| formula | symmetry | system | theory | result | lab value |
|---|---|---|---|---|---|
| tetragonal MgFe4Al2Si (magnesium iron aluminum silicide) | P4/mmm | - | r²SCAN | E_form -0.12 eV per atom | - |
| orthorhombic TaMnB2 (tantalum manganese boride) | Pnma | double counting: fixed, bands: r2scan, kelvin: 600 | r2SCAN+DMFT at 600 K with a fixed double counting, paramagnetic | DMFT gap in the paramagnetic phase 0.0 eV; DMFT mass enhancement 1/Z 1.30; Sommerfeld parameter γ per f.u. in dynamical mean-field theory (DMFT) 6.3 mJ/(mol K²); long-time μ_loc (DMFT) 0.31 μ_B; largest instantaneous local magnetic moment along one axis from DMFT 1.89 μ_B | - |
| cubic calcium titanium oxide | Pm-3m | - | r²SCAN | crystallographic density Dx 3.95 g/cm3; decomposition energy (negative if stable) 66 meV per atom; cohesive energy 6.44 eV per atom | CaTiO3 (Pnma): density = 4.1 g/cm³ (293 K) |
| orthorhombic KCu2O2 (potassium copper oxide) | Cmcm | - | r2SCAN+U | bulk modulus 65 GPa | - |
| Na3V5O12 | P-1 | - | r2SCAN+U | maximum magnetic moment on an individual atom 1.47 μ_B; magnetic polarization J 0.20 T; ferromagnetic stabilization energy relative to the lowest competing magnetic order 1 meV per magnetic atom | - |
| monoclinic FeNi2Ge2 (iron nickel germanide) | Cm | - | r²SCAN | crystallographic density Dx 7.93 g/cm3; decomposition energy (negative if stable) 60 meV per atom; cohesive energy 4.50 eV per atom; N(EF) 0.47 per eV per atom | - |
| monoclinic Cu2PtSi (copper platinum silicide) | C2/c | - | r²SCAN | E_form -0.34 eV per atom | - |
| GeS2 | I-4 | - | HSE06 | computed band gap 3.90 eV | GeS2 (amorphous): optical gap = 3.15 eV |
| triclinic Au2O3Se3S | P1 | - | r2SCAN+rVV10 | computed band gap 0.13 eV | - |
| tetragonal LaYRhAl4Si2 | P4/nmm | - | r²SCAN | net magnetization 0.05 μB/atom | - |
| trigonal ScW2Re2C4 (scandium tungsten rhenium carbide) | P3m1 | - | r²SCAN | tensile strain at maximum stress 13 %; σ_ideal (tension ∥ c) 57.3 GPa | - |
| orthorhombic Dy3Mn2Si3 (dysprosium manganese silicide) | Cmcm | - | r²SCAN | crystallographic density Dx 7.22 g/cm3; decomposition energy (negative if stable) -1 meV per atom; N(EF) 0.60 per eV per atom | - |